Simulation summary

Crystal  Case  Functional  Remark  net Bader charge of the reacting Cu atom at the TS [e]  net Bader charge of the reacting Mo atom at the TS [e]  net Bader charge of the reacting Cl atom at the TS [e]
clean Cu(111)  reaction MoCl5 → MoCl4* + Cl* at a full inhibitor layer of acetic acid (bound by AcOH → C2H3O2* + ½ H2; 6.7 per nm²), 1.48 nm² cell  r²SCAN+rVV10  the inhibitors move aside, over an unknown barrier  0.17  2.05  -0.62